Relaxed structures from a DFT study of these cases:
- Si on Ga's site with added H near the interface of Si3N4 on the polar faces of GaN
- Si on Ga's site near the interface of Si3N4 on the polar faces of GaN

They can include metastable forms and reference structures, such as a clean host or a free molecule. Learned potentials proposed many of the starting structures, and made any amorphous part.

A periodic cell (Ga74H21N146Si51, charge -1), relaxed in r2SCAN:
292
Lattice="11.4786 0 0 -0.4415 11.4701 0 -0.2932 -0.2245 23.9293" pbc="T T T"
H 7.243 10.293 0.005
N 10.163 1.221 0.434
N 0.034 6.617 0.533
N 9.183 4.392 0.675
N 1.692 0.42 0.823
N 6.995 1.953 0.782
N 3.841 2.703 0.832
N 0.765 3.556 0.827
N 6.134 4.969 0.757
N 3.065 5.762 0.846
N 2.174 8.844 0.812
N 10.542 9.622 0.764
N 4.307 11.079 0.771
N 8.304 7.342 0.913
N 5.265 8.064 0.879
N 7.419 10.393 0.993
Ga 8.738 2.487 1.245
Ga 0.409 1.666 1.346
Ga 1.791 7.016 1.347
Ga 10.136 7.827 1.334
Ga 9.235 10.959 1.301
Ga 6.532 0.262 1.439
Ga 3.377 0.889 1.445
Ga 5.696 3.159 1.402
Ga 10.95 4.861 1.407
Ga 4.755 6.249 1.411
Ga 0.848 10.169 1.368
Ga 2.588 4.076 1.458
Ga 7.847 5.547 1.451
Ga 6.999 8.604 1.541
Ga 3.922 9.326 1.482
N 0.363 1.727 3.318
N 8.799 2.491 3.256
N 10.969 4.813 3.322
N 1.703 7.075 3.327
N 10.108 7.828 3.292
N 0.824 10.107 3.338
N 9.224 10.923 3.276
N 6.538 0.183 3.388
N 3.483 0.933 3.391
N 5.66 3.246 3.36
N 2.577 3.991 3.398
N 7.876 5.53 3.366
N 4.82 6.304 3.379
N 7.002 8.6 3.441
N 3.917 9.35 3.399
Ga 1.69 0.436 3.973
Ga 10.097 1.222 3.975
Ga 7.016 1.979 3.959
Ga 3.907 2.72 4.022
Ga 0.809 3.495 3.988
Ga 9.214 4.252 3.975
Ga 6.105 5.014 4.02
Ga 3.029 5.796 3.983
Ga -0.04 6.581 3.99
Ga 8.345 7.318 3.995
Ga 2.13 8.845 4.008
Ga 10.537 9.633 3.952
Ga 7.46 10.411 3.996
Ga 5.236 8.072 4.059
Ga 4.352 11.142 4.053
N 1.7 0.444 5.934
N 10.101 1.208 5.928
N 7.013 1.966 5.923
N 0.818 3.497 5.938
N 9.219 4.258 5.923
N 3.028 5.797 5.945
N -0.046 6.551 5.924
N 8.327 7.319 5.925
N 10.535 9.624 5.902
N 7.459 10.394 5.941
N 3.91 2.729 5.967
N 6.118 5.015 5.959
N 5.236 8.085 5.992
N 2.142 8.855 5.95
N 4.356 11.141 5.993
Ga 10.102 7.834 6.524
Ga 6.574 0.186 6.612
Ga 3.458 0.948 6.618
Ga 0.388 1.714 6.607
Ga 8.771 2.47 6.582
Ga 5.682 3.223 6.596
Ga 2.586 4.011 6.593
Ga 10.985 4.77 6.583
Ga 7.889 5.533 6.565
Ga 4.791 6.289 6.604
Ga 1.713 7.076 6.599
Ga 7.016 8.613 6.589
Ga 3.897 9.357 6.623
Ga 0.821 10.136 6.592
Ga 9.222 10.895 6.588
N 10.097 7.815 8.433
N 8.769 2.469 8.523
N 5.679 3.218 8.544
N 2.592 4.015 8.544
N 10.994 4.77 8.535
N 7.885 5.54 8.506
N 4.794 6.285 8.547
N 1.706 7.088 8.548
N 7.021 8.616 8.539
N 0.825 10.137 8.539
N 9.24 10.885 8.527
N 6.578 0.167 8.568
N 3.468 0.949 8.563
N 0.405 1.718 8.561
N 3.892 9.345 8.56
Ga 9.209 4.26 9.136
Ga -0.069 6.582 9.12
Ga 8.355 7.329 9.103
Ga 10.546 9.577 9.149
Ga 10.112 1.196 9.196
Ga 7.011 1.956 9.202
Ga 3.903 2.735 9.214
Ga 0.846 3.498 9.222
Ga 6.128 5.002 9.156
Ga 3.013 5.8 9.199
Ga 5.245 8.083 9.153
Ga 4.345 11.129 9.192
Ga 1.713 0.426 9.263
Ga 2.118 8.877 9.265
Ga 7.503 10.395 9.251
N 10.523 9.341 11.03
N 10.116 1.232 11.108
N 9.197 4.295 11.062
N 6.145 4.992 11.104
N 2.988 5.832 11.142
N -0.158 6.648 11.082
N 8.461 7.349 11.058
N 5.276 8.059 11.085
N 4.326 11.092 11.125
N 1.735 0.448 11.214
N 7.009 1.949 11.165
N 3.904 2.764 11.166
N 0.849 3.56 11.195
N 2.099 8.895 11.217
N 7.553 10.407 11.208
Si 10.085 7.81 11.637
Ga 6.558 0.123 11.75
Ga 8.807 2.488 11.727
Ga 10.956 4.826 11.65
Ga 7.881 5.581 11.718
Ga 4.797 6.267 11.7
Ga 7.047 8.63 11.698
Ga 3.501 0.946 11.836
Ga 0.382 1.717 11.832
Ga 5.68 3.208 11.77
Ga 1.658 7.112 11.804
Ga 3.907 9.291 11.756
Ga 2.605 4.064 11.91
Ga 9.535 10.909 12.043
Ga 0.672 10.199 12.135
H 3.801 1.145 13.44
H 0.317 1.74 13.373
N 9.999 7.746 13.408
N 6.086 0.011 13.57
N 8.921 2.929 13.585
N 10.796 5.171 13.581
N 8.084 5.759 13.636
N 5.005 6.092 13.595
N 6.982 8.252 13.569
N 1.412 7.117 13.73
N 5.55 3.149 13.838
N 2.934 4.268 13.794
N 4.072 8.659 13.755
H -0.019 4.509 14.016
N 8.943 0.071 14.146
H 6.521 3.373 14.087
Si 9.143 4.548 14.087
Si 8.4 7.412 14.091
H 4.271 9.601 14.129
N 1.631 9.793 14.051
Si -0.204 6.814 14.209
Si 5.498 7.596 14.185
Si 4.543 4.64 14.34
H 0.428 2.673 14.447
Si 2.4 8.322 14.505
Si 5.511 1.336 14.561
H 9.266 11.003 14.581
Si 6.905 11.237 14.694
Si 8.768 1.728 14.8
N 0.54 3.397 15.172
N 7.142 1.442 15.34
Si 2.165 3.892 15.262
Si 0.889 10.584 15.277
N 1.484 0.8 15.521
N 10.667 10.617 15.725
N 3.355 2.715 15.843
N 9.205 4.336 15.758
N 8.505 7.906 15.791
N 4.601 0.423 15.919
N 5.71 7.625 15.903
N 6.531 10.165 15.938
N 10.066 1.849 15.981
N -0.397 6.807 15.969
N 4.697 4.812 16.078
Si 10.61 3.459 16.189
N 2.814 8.004 16.195
Si -0.135 0.79 16.294
Si 2.986 1.156 16.289
H 9.051 5.134 16.358
N 1.949 5.249 16.391
Si 7.045 8.593 16.412
Si 9.809 7.605 16.873
Si 4.392 7.903 16.908
N 1.307 10.039 16.942
Si 5.23 10.845 16.925
H 6.379 2.025 17.033
Si 4.524 3.32 16.975
Si 0.495 5.76 17.129
Si 3.445 5.381 17.194
Si -0.343 10.197 17.335
N 11.07 4.225 17.618
Si 2.516 9.141 17.612
N 4.251 9.542 17.56
N 5.676 2.337 17.719
H 6.806 6.031 17.822
N 2.571 1.348 17.939
N -0.144 0.314 18.032
N 10.311 8.907 17.95
N 9.39 6.444 18.059
N 4.082 6.669 18.104
N 7.109 8.748 18.136
N 6.85 0.102 18.172
N 3.486 3.99 18.194
H 2.01 0.615 18.343
H 8.76 2.135 18.635
N 0.603 6.746 18.571
Si 7.927 5.985 18.773
Si 2.657 2.726 18.936
Si 7.373 10.346 18.868
Si 5.92 1.26 19.139
N 9.64 2.202 19.142
Si 10.064 3.882 19.053
N 8.354 4.422 19.323
Si 10.561 6.51 19.347
Si 10.357 0.677 19.429
N 2.111 8.826 19.351
N 8.973 10.66 19.513
Si 10.106 9.285 19.648
Si 6.503 8.11 19.702
Si 4.277 6.26 19.821
N 4.973 -0.071 19.947
Si 1.6 7.252 19.938
N 1.277 3.016 19.962
N 3.785 2.301 20.138
N 10.922 4.983 20.073
N 5.426 4.888 20.167
N 7.497 6.845 20.233
N 2.559 5.843 20.267
N 9.896 7.755 20.312
N 4.898 7.907 20.27
N 6.635 9.738 20.303
N 6.394 2.464 20.359
Si 7.111 4.03 20.424
N 2.139 0.301 20.515
Si 1.116 4.644 20.606
N -0.031 9.872 20.607
Si 1.717 10.046 20.588
Si 3.771 0.734 20.791
Si 4.892 3.354 20.752
Si 4.78 9.724 20.794
N 10.987 0.919 21.143
Si 1.128 1.584 21.052
H -0.387 10.691 21.117
Si 8.69 7.355 21.46
H 0.164 8.22 21.52
N 0.702 7.354 21.561
N 3.14 9.859 21.678
Si 7.26 10.081 21.902
N 8.362 0.272 22.143
N 7.364 4.289 22.165
N 0.77 4.817 22.316
N 8.202 8.731 22.308
N 4.521 3.624 22.413
N 9.541 6.014 22.359
N 5.533 10.136 22.394
H 7.563 0.805 22.508
N 4.08 0.926 22.468
Si 9.803 1.246 22.497
N 1.677 2.29 22.533
N 10.121 3.022 22.513
H 5.5 6.108 22.56
Si -0.167 6.225 22.641
Si 8.968 4.383 22.829
Si 5.789 4.71 22.937
Si 3.43 2.393 23.04
Si 0.382 3.34 23.036
Si 4.054 10.814 22.951
H 1.944 8.619 23.719
H 10.177 9.381 23.673
H 7.957 7.266 23.831
H 5.006 7.89 23.788

A periodic cell (Ga74H21N146Si51, net moment 1 μB), relaxed in r2SCAN:
292
Lattice="11.4786 0 0 -0.4415 11.4701 0 -0.2932 -0.2245 23.9293" pbc="T T T"
H 7.256 10.287 0.011
N 10.163 1.223 0.436
N 0.035 6.62 0.536
N 9.185 4.395 0.678
N 1.691 0.422 0.832
N 6.997 1.955 0.79
N 3.842 2.704 0.834
N 0.765 3.558 0.831
N 6.136 4.97 0.76
N 2.174 8.845 0.82
N 10.543 9.625 0.773
N 4.307 11.08 0.772
N 3.064 5.763 0.857
N 8.308 7.343 0.92
N 5.269 8.066 0.886
N 7.423 10.392 1
Ga 8.742 2.489 1.246
Ga 0.408 1.668 1.349
Ga 10.139 7.829 1.339
Ga 9.237 10.962 1.307
Ga 6.534 0.261 1.438
Ga 3.378 0.89 1.447
Ga 5.696 3.16 1.403
Ga 10.952 4.863 1.411
Ga 4.757 6.25 1.411
Ga 1.79 7.017 1.352
Ga 0.848 10.171 1.374
Ga 2.587 4.074 1.461
Ga 7.849 5.548 1.455
Ga 7.002 8.604 1.548
Ga 3.923 9.327 1.484
N 0.363 1.727 3.327
N 8.803 2.491 3.264
N 10.972 4.815 3.33
N 1.702 7.074 3.338
N 10.113 7.83 3.301
N 0.825 10.107 3.349
N 9.227 10.924 3.286
N 6.542 0.181 3.392
N 3.483 0.934 3.396
N 5.661 3.246 3.364
N 2.577 3.988 3.404
N 7.881 5.532 3.374
N 4.823 6.302 3.383
N 3.919 9.349 3.404
N 7.009 8.599 3.452
Ga 1.691 0.436 3.975
Ga 10.099 1.222 3.982
Ga 7.019 1.98 3.954
Ga 3.909 2.719 4.023
Ga 0.809 3.494 3.991
Ga 9.217 4.252 3.979
Ga 6.11 5.014 4.019
Ga 3.032 5.793 3.979
Ga -0.04 6.583 3.999
Ga 8.354 7.318 4.003
Ga 2.132 8.844 4.01
Ga 10.54 9.633 3.959
Ga 7.464 10.412 3.999
Ga 4.353 11.143 4.049
Ga 5.239 8.07 4.054
N 1.7 0.441 5.946
N 10.103 1.204 5.946
N 7.017 1.969 5.924
N 0.817 3.493 5.948
N 9.224 4.257 5.933
N 3.031 5.789 5.946
N -0.049 6.555 5.943
N 8.345 7.321 5.942
N 10.541 9.626 5.917
N 3.913 2.724 5.974
N 6.126 5.014 5.963
N 5.242 8.08 5.991
N 2.145 8.852 5.96
N 7.466 10.394 5.953
N 4.355 11.142 5.993
Ga 6.573 0.19 6.597
Ga 3.457 0.946 6.617
Ga 0.39 1.711 6.614
Ga 8.773 2.47 6.581
Ga 5.684 3.223 6.591
Ga 2.587 4.004 6.592
Ga 10.989 4.769 6.588
Ga 7.895 5.535 6.566
Ga 4.794 6.283 6.595
Ga 1.719 7.067 6.591
Ga 10.112 7.846 6.553
Ga 7.021 8.608 6.579
Ga 3.908 9.355 6.607
Ga 0.825 10.132 6.597
Ga 9.23 10.89 6.601
N 8.771 2.47 8.531
N 5.679 3.219 8.544
N 2.589 4 8.55
N 7.895 5.549 8.515
N 4.797 6.274 8.543
N 1.715 7.068 8.544
N 10.118 7.849 8.485
N 7.026 8.606 8.533
N 3.911 9.339 8.548
N 6.568 0.174 8.557
N 3.46 0.943 8.574
N 0.403 1.707 8.583
N 11.001 4.771 8.551
N 0.839 10.124 8.562
N 9.245 10.874 8.56
Ga 9.214 4.264 9.133
Ga -0.058 6.582 9.128
Ga 8.368 7.337 9.108
Ga 5.254 8.067 9.135
Ga 10.102 1.197 9.197
Ga 7.008 1.958 9.194
Ga 3.906 2.729 9.211
Ga 0.846 3.489 9.233
Ga 6.136 5.001 9.152
Ga 3.022 5.779 9.189
Ga 2.151 8.846 9.217
Ga 10.572 9.602 9.214
Ga 7.474 10.39 9.206
Ga 4.341 11.125 9.18
Ga 1.713 0.416 9.269
N 10.082 1.21 11.124
N 9.202 4.305 11.061
N 6.16 4.99 11.104
N 2.999 5.792 11.135
N -0.148 6.67 11.096
N 8.504 7.394 11.069
N 5.295 8.031 11.07
N 4.302 11.082 11.118
N 7.002 1.952 11.16
N 3.898 2.74 11.166
N 0.836 3.523 11.222
N 2.178 8.816 11.173
N 10.61 9.439 11.187
N 7.474 10.399 11.166
N 1.706 0.383 11.252
Ga 6.51 0.144 11.742
Ga 8.79 2.51 11.726
Ga 10.958 4.829 11.656
Ga 7.896 5.598 11.716
Ga 4.803 6.248 11.697
Si 10.116 7.839 11.693
Ga 7.043 8.609 11.695
Ga 3.963 9.27 11.742
Ga 0.351 1.683 11.85
Ga 5.674 3.207 11.771
Ga 1.684 7.052 11.802
Ga 3.487 0.935 11.855
Ga 2.606 4.035 11.918
Ga 0.908 10.057 12.007
Ga 9.25 10.92 11.958
H 3.728 1.118 13.442
H 0.258 1.596 13.392
N 10.006 7.752 13.442
N 6.08 0.033 13.569
N 8.918 2.94 13.579
N 10.797 5.173 13.583
N 8.086 5.77 13.631
N 4.999 6.1 13.593
N 6.98 8.259 13.565
N 1.413 7.115 13.719
N 4.065 8.679 13.736
N 5.548 3.15 13.841
N 2.934 4.271 13.792
H -0.022 4.504 14.017
N 1.555 9.793 13.962
N 8.942 0.077 14.107
H 6.52 3.38 14.081
Si 9.141 4.557 14.089
Si 8.396 7.418 14.103
H 4.269 9.618 14.116
Si -0.199 6.807 14.224
Si 5.494 7.602 14.184
Si 4.54 4.647 14.344
H 0.431 2.653 14.454
Si 2.389 8.331 14.476
Si 5.532 1.353 14.586
H 9.262 11.011 14.557
Si 6.905 11.24 14.687
Si 8.774 1.738 14.792
N 0.54 3.392 15.159
Si 0.876 10.593 15.244
N 7.159 1.443 15.342
Si 2.165 3.894 15.261
N 1.493 0.801 15.505
N 10.658 10.631 15.69
N 3.358 2.721 15.839
N 9.203 4.337 15.756
N 8.497 7.905 15.796
N 4.607 0.432 15.915
N 5.704 7.636 15.896
N 6.535 10.171 15.931
N 10.07 1.85 15.966
N -0.398 6.805 15.972
N 4.694 4.819 16.077
Si 10.61 3.461 16.186
N 2.809 8.029 16.159
Si -0.13 0.797 16.287
Si 2.99 1.163 16.286
H 9.045 5.128 16.366
N 1.944 5.255 16.38
Si 7.041 8.598 16.416
Si 9.804 7.6 16.875
Si 4.38 7.913 16.894
N 1.293 10.022 16.89
Si 5.234 10.852 16.929
H 6.389 2.042 17.047
Si 4.523 3.328 16.978
Si 0.494 5.758 17.133
Si 3.437 5.385 17.191
Si -0.355 10.194 17.305
N 4.24 9.551 17.544
N 11.074 4.224 17.614
Si 2.506 9.151 17.598
N 5.673 2.345 17.72
H 6.804 6.033 17.821
N 2.562 1.353 17.93
N 10.305 8.911 17.936
N -0.143 0.307 18.012
N 9.388 6.44 18.057
N 4.061 6.684 18.091
N 7.102 8.755 18.134
N 6.844 0.108 18.169
N 3.477 3.995 18.189
H 2.004 0.619 18.341
H 8.756 2.136 18.638
N 0.599 6.751 18.567
Si 7.923 5.984 18.776
Si 2.656 2.728 18.936
Si 7.37 10.352 18.869
Si 5.912 1.266 19.144
N 9.646 2.202 19.126
Si 10.063 3.883 19.052
N 8.354 4.422 19.323
Si 10.559 6.511 19.348
N 2.099 8.84 19.332
Si 10.36 0.677 19.422
N 8.974 10.665 19.501
Si 10.105 9.289 19.64
Si 6.501 8.114 19.703
Si 4.272 6.266 19.815
N 4.97 -0.071 19.944
Si 1.597 7.26 19.933
N 1.28 3.021 19.963
N 3.796 2.299 20.125
N 10.924 4.984 20.069
N 5.422 4.893 20.159
N 7.496 6.849 20.232
N 2.557 5.852 20.261
N 9.893 7.76 20.304
N 4.893 7.912 20.259
N 6.635 9.742 20.303
N 6.395 2.467 20.361
Si 7.112 4.032 20.426
N 2.137 0.309 20.508
Si 1.117 4.649 20.608
N -0.034 9.878 20.597
Si 1.714 10.054 20.581
Si 3.77 0.735 20.79
Si 4.891 3.36 20.75
Si 4.777 9.727 20.792
N 10.986 0.924 21.136
Si 1.126 1.589 21.054
H -0.392 10.692 21.113
Si 8.69 7.36 21.46
H 0.158 8.225 21.515
N 0.698 7.36 21.554
N 3.135 9.864 21.671
Si 7.257 10.084 21.904
N 8.361 0.275 22.142
N 7.364 4.293 22.166
N 0.77 4.822 22.317
N 8.202 8.735 22.308
N 4.519 3.628 22.411
N 9.543 6.018 22.357
N 5.529 10.136 22.393
H 7.561 0.811 22.5
N 4.078 0.928 22.467
Si 9.802 1.249 22.496
N 1.676 2.293 22.534
N 10.121 3.025 22.514
H 5.497 6.11 22.561
Si -0.167 6.23 22.642
Si 8.969 4.386 22.83
Si 5.789 4.712 22.94
Si 3.43 2.396 23.042
Si 0.382 3.344 23.038
Si 4.051 10.816 22.951
H 1.941 8.62 23.727
H 10.179 9.384 23.681
H 7.96 7.267 23.838
H 5.013 7.892 23.795

A periodic cell (Ga74H21N146Si51, charge +1), relaxed in r2SCAN:
292
Lattice="11.4786 0 0 -0.4415 11.4701 0 -0.2932 -0.2245 23.9293" pbc="T T T"
H 7.245 10.295 0.014
N 10.16 1.224 0.437
N 0.034 6.621 0.535
N 9.185 4.396 0.679
N 1.686 0.425 0.839
N 6.994 1.958 0.797
N 3.84 2.705 0.833
N 0.764 3.558 0.829
N 6.133 4.972 0.759
N 2.168 8.849 0.826
N 10.539 9.627 0.778
N 4.305 11.081 0.773
N 3.059 5.767 0.864
N 8.305 7.346 0.921
N 5.265 8.069 0.891
N 7.418 10.395 1.004
Ga 8.74 2.491 1.243
Ga 10.136 7.831 1.338
Ga 9.232 10.965 1.307
Ga 6.53 0.264 1.441
Ga 3.375 0.892 1.446
Ga 0.403 1.672 1.351
Ga 5.692 3.164 1.402
Ga 10.951 4.866 1.411
Ga 4.754 6.253 1.409
Ga 1.784 7.021 1.356
Ga 0.842 10.174 1.378
Ga 2.584 4.075 1.459
Ga 7.847 5.551 1.453
Ga 3.918 9.33 1.486
Ga 6.999 8.606 1.55
N 0.355 1.734 3.334
N 8.796 2.498 3.268
N 10.966 4.823 3.335
N 1.692 7.082 3.346
N 10.105 7.838 3.306
N 9.219 10.93 3.292
N 6.533 0.188 3.398
N 3.474 0.939 3.4
N 5.653 3.253 3.366
N 2.568 3.994 3.405
N 7.875 5.54 3.377
N 4.815 6.308 3.384
N 3.909 9.355 3.409
N 0.815 10.114 3.357
N 7.002 8.604 3.458
Ga 7.012 1.988 3.949
Ga 1.681 0.442 3.977
Ga 10.091 1.228 3.983
Ga 3.9 2.725 4.019
Ga 0.801 3.501 3.991
Ga 9.211 4.26 3.978
Ga 6.103 5.021 4.015
Ga 3.023 5.799 3.974
Ga -0.051 6.592 4.004
Ga 8.349 7.325 4.004
Ga 2.121 8.852 4.014
Ga 10.53 9.639 3.961
Ga 7.456 10.418 3.998
Ga 4.343 11.149 4.047
Ga 5.23 8.075 4.051
N 7.006 1.979 5.928
N 9.214 4.269 5.94
N 3.017 5.798 5.947
N 10.527 9.64 5.928
N 1.684 0.448 5.957
N 10.091 1.214 5.954
N 3.9 2.734 5.975
N 0.804 3.504 5.955
N 6.116 5.025 5.964
N -0.067 6.572 5.957
N 8.339 7.334 5.952
N 5.228 8.087 5.992
N 2.127 8.865 5.971
N 7.452 10.403 5.959
N 4.34 11.151 5.995
Ga 6.557 0.201 6.587
Ga 3.443 0.957 6.612
Ga 0.377 1.723 6.614
Ga 8.762 2.482 6.577
Ga 5.671 3.234 6.583
Ga 2.575 4.014 6.589
Ga 10.979 4.784 6.588
Ga 7.883 5.548 6.562
Ga 4.781 6.29 6.589
Ga 1.707 7.076 6.589
Ga 10.101 7.868 6.569
Ga 7.005 8.614 6.571
Ga 3.894 9.363 6.6
Ga 0.805 10.143 6.607
Ga 9.215 10.902 6.598
N 8.76 2.485 8.539
N 5.665 3.23 8.54
N 7.881 5.568 8.516
N 4.781 6.279 8.542
N 1.7 7.079 8.548
N 10.105 7.892 8.522
N 7.005 8.611 8.533
N 3.892 9.347 8.545
N 6.545 0.185 8.554
N 3.438 0.956 8.574
N 0.385 1.721 8.595
N 2.574 4.009 8.552
N 10.991 4.796 8.559
N 0.806 10.135 8.594
N 9.216 10.892 8.572
Ga 9.202 4.287 9.118
Ga 6.122 5.01 9.146
Ga -0.073 6.609 9.13
Ga 8.352 7.352 9.113
Ga 5.231 8.071 9.125
Ga 10.087 1.212 9.188
Ga 6.99 1.97 9.177
Ga 3.894 2.74 9.207
Ga 0.833 3.507 9.231
Ga 3.007 5.788 9.185
Ga 2.136 8.854 9.209
Ga 7.439 10.393 9.176
Ga 4.315 11.134 9.165
Ga 1.699 0.432 9.273
Ga 10.537 9.648 9.251
N 9.197 4.327 11.046
N 10.068 1.197 11.136
N 6.992 1.955 11.148
N 6.149 4.994 11.102
N 2.978 5.801 11.135
N -0.173 6.739 11.103
N 8.49 7.416 11.08
N 5.269 8.03 11.064
N 7.423 10.386 11.149
N 4.271 11.085 11.102
N 3.889 2.748 11.165
N 0.815 3.54 11.232
N 2.155 8.824 11.169
N 1.688 0.396 11.261
N 10.507 9.567 11.342
Ga 10.944 4.866 11.649
Ga 6.466 0.155 11.707
Ga 8.775 2.538 11.689
Ga 7.883 5.604 11.713
Ga 4.785 6.244 11.698
Si 10.082 7.878 11.736
Ga 7.007 8.59 11.692
Ga 3.948 9.274 11.739
Ga 5.665 3.21 11.769
Ga 1.671 7.062 11.807
Ga 3.475 0.948 11.859
Ga 0.344 1.706 11.852
Ga 2.6 4.044 11.922
Ga 9.108 10.969 11.882
Ga 0.945 10.074 12.021
H 3.715 1.091 13.433
H 0.213 1.52 13.388
N 6.103 -0.008 13.538
N 8.957 2.931 13.536
N 9.994 7.757 13.472
N 10.799 5.18 13.575
N 8.085 5.753 13.626
N 5.009 6.087 13.589
N 6.982 8.257 13.565
N 1.408 7.113 13.72
N 4.064 8.669 13.728
N 2.95 4.265 13.788
N 9.034 -0.034 13.922
N 5.58 3.12 13.856
N 1.562 9.79 13.948
H -0.013 4.508 13.999
H 6.551 3.371 14.078
Si 9.152 4.547 14.078
Si 8.387 7.397 14.117
H 4.269 9.605 14.114
Si -0.2 6.804 14.236
Si 5.493 7.592 14.184
Si 4.555 4.634 14.35
H 0.454 2.64 14.445
Si 2.394 8.319 14.476
H 9.329 10.947 14.487
Si 5.61 1.32 14.579
Si 6.962 11.163 14.607
Si 8.847 1.698 14.703
N 0.553 3.388 15.136
Si 0.902 10.583 15.245
N 7.269 1.36 15.268
Si 2.177 3.89 15.258
N 1.527 0.789 15.491
N 9.206 4.306 15.74
N 10.677 10.624 15.663
N 3.372 2.724 15.834
N 8.498 7.873 15.802
N 4.663 0.445 15.893
N 10.107 1.816 15.895
N 5.709 7.632 15.89
N 6.593 10.158 15.907
N -0.393 6.788 15.973
N 4.711 4.819 16.076
Si 10.62 3.44 16.167
N 2.816 8.023 16.153
Si -0.095 0.785 16.273
Si 3.025 1.163 16.27
H 9.042 5.091 16.358
N 1.953 5.247 16.377
Si 7.052 8.579 16.421
Si 9.809 7.579 16.879
Si 4.388 7.908 16.89
N 1.298 10.006 16.88
Si 5.278 10.849 16.911
Si 4.54 3.328 16.974
H 6.435 2.057 17.062
Si 0.501 5.742 17.133
Si 3.446 5.38 17.192
Si -0.354 10.18 17.29
N 4.257 9.558 17.514
N 11.079 4.201 17.597
Si 2.52 9.149 17.596
N 5.698 2.348 17.71
H 6.815 6.024 17.818
N 2.595 1.338 17.915
N 10.304 8.901 17.923
N -0.135 0.298 17.991
N 9.397 6.421 18.058
N 4.069 6.683 18.087
N 7.103 8.75 18.132
N 6.858 0.104 18.158
N 3.492 3.987 18.183
H 2.063 0.592 18.337
N 0.605 6.741 18.561
H 8.739 2.125 18.666
Si 7.929 5.973 18.778
Si 2.674 2.715 18.929
Si 7.38 10.346 18.868
Si 10.068 3.871 19.042
Si 5.916 1.259 19.144
N 9.656 2.191 19.101
N 8.362 4.41 19.323
N 2.113 8.834 19.323
Si 10.371 0.669 19.41
Si 10.568 6.498 19.351
N 8.986 10.658 19.488
Si 10.113 9.28 19.633
Si 6.509 8.108 19.705
Si 4.282 6.26 19.815
N 4.981 -0.083 19.94
Si 1.606 7.253 19.927
N 1.3 3.011 19.956
N 3.821 2.283 20.107
N 10.936 4.967 20.058
N 5.431 4.885 20.155
N 7.504 6.842 20.229
N 2.566 5.845 20.254
N 9.899 7.753 20.298
N 4.9 7.908 20.256
N 6.647 9.737 20.302
N 6.408 2.458 20.359
Si 7.121 4.024 20.428
N 2.147 0.305 20.498
Si 1.129 4.639 20.604
N -0.024 9.873 20.582
Si 1.723 10.049 20.574
Si 4.902 3.351 20.748
Si 3.781 0.723 20.788
Si 4.786 9.72 20.794
Si 1.134 1.582 21.048
N 10.993 0.92 21.126
H -0.384 10.685 21.1
N 0.705 7.353 21.545
Si 8.699 7.354 21.458
H 0.165 8.218 21.506
N 3.143 9.862 21.666
Si 7.266 10.078 21.906
N 8.368 0.269 22.136
N 7.366 4.29 22.166
N 0.777 4.816 22.312
N 8.211 8.729 22.307
N 4.521 3.623 22.406
N 9.551 6.012 22.351
N 5.535 10.131 22.393
H 7.565 0.809 22.482
N 4.082 0.925 22.465
Si 9.806 1.245 22.491
N 1.679 2.287 22.531
N 10.124 3.021 22.512
H 5.496 6.109 22.556
Si -0.159 6.225 22.639
Si 8.972 4.383 22.83
Si 5.789 4.711 22.937
Si 3.432 2.392 23.04
Si 0.384 3.34 23.035
Si 4.056 10.813 22.951
H 1.934 8.624 23.733
H 10.176 9.387 23.686
H 7.957 7.274 23.839
H 5.009 7.898 23.8
